DFT results

Compound & Space group & System & Method & Computed E$_g$^dir [eV] \\
\hline
La2GeCl2 & R-3m & +1.6% biaxial strain in the (0001) plane & PBEsol+D3(BJ) & 0.554 \\